Calculated properties

1. amorphous indium gallium oxide (In:Ga = 3:1) with self-trapped holes forming a peroxide defect of charge +2, within a few Å of a VBM O site, initial bonds: O–In 2.03 Å, O–In 2.05 Å, O–In 2.21 Å: HISS (remark: a learned potential made the glass; not checked against measurements, and a related check on crystals missed; a single hole may be bound too weakly; one site in one model; a lower form of another sort isn't counted) effective correlation energy U_eff -1.15 eV
2. barium-doped HfO2 in the polar Pca2_1 phase, Ba on 3.12% of cation sites with compensating V_O on 1.56% of O sites, (111) layer under equibiaxial strain of 0%, one Hf31BaO63 special quasi-random cell, domain-wall-free switching with interchange of spacer and polar sublayers: r2SCAN+rVV10 (remark: not checked against measurements) reaction energy of polarization switching, E_final − E_initial, without dopant rearrangement 31.5 meV per formula unit, half the switched polarization along c 49.7 μC/cm², spontaneous polarization along the film normal 28.9 μC/cm²
3. gaseous SnMe3(OAc), name: (acetato)trimethyltin: PBE0-D3(BJ)//ωB97X-D3(BJ) (remark: not checked against measurements) vertical ionization energy 9.26 eV, adiabatic IP 8.21 eV
4. CO adsorbate layer on the mixed Mo–N termination of β-Mo2N(001), cell cross-section 1.08 nm^2: optB88-vdW//rev-vdW-DF2 (remark: not checked against measurements; the surface itself rearranges; a forced packing, past saturation) mean energy of adsorption per adsorbed species at 16.7 nm⁻² (more negative = stronger binding, zero = unbound) -0.77 eV